- Zr2TiS3Se3 [R3], -1% uniaxial strain along [11-20]: rev-vdW-DF2 volume per atom 22.6 A^3/atom